Computed values

1. CdGeIn2N4 (I-42m, No. 121), point defect In_{Cd}: a hydrogen-like model (on r2SCAN's band mass) (remark: a hydrogen-like estimate) donor level below the CBM 0.01 eV, depth ΔE of the deepest defect level from the closer of Ec and Ev 0.01 eV
2. 1T-hafnium(IV) sulfide: r2SCAN+rVV10 shear modulus G 27 GPa, Young modulus 66 GPa
3. GaSiSr2 (Amm2, No. 38): r²SCAN average volume per atom 29.4 Å³/atom
4. CrMo4 (I4/m, No. 87): r²SCAN formation enthalpy 0.10 eV per atom
5. Al3C5Ti3 (P6_3/mmc, No. 194): r²SCAN crystallographic density Dx 4.04 g cm⁻³, decomposition energy ΔEd (compound minus competing phases) 35 meV per atom, energy of cohesion 6.31 eV per atom, DOS(EF) 0.11 per eV per atom
6. caesium hexafluoroantimonate (R-3, No. 148): r²SCAN crystallographic density Dx 4.23 g cm⁻³, decomposition energy ΔEd (compound minus competing phases) -99 meV per atom, energy of cohesion 3.86 eV per atom
7. C6Ta5Ti (C2/m, No. 12), (131)-oriented surface: r²SCAN vacuum work function 3.53 eV
8. Ho3Cu7Si4 (C2/m), (201) surface: r²SCAN vacuum work function 3.59 eV
9. C27RuSi26 (F-43m, No. 216): r²SCAN bulk modulus B 226 GPa
10. FeHg7As8P8 (P1): r2SCAN+rVV10 (remark: the magnetic order is undecided) magnetization M 0.09 μ_B/atom
11. WTe7S8O32 (P1): r²SCAN average volume per atom 15.7 Å³/atom
12. Ca2HfO4 (Pbam, No. 55), ion: H, by: interstitial, directions: 1: a search for hops corrected in HSE06 (with a learned potential, which alone relaxed some or all structures) HSE06-calculated migration energy Em of H_i along the easiest route 0.438 eV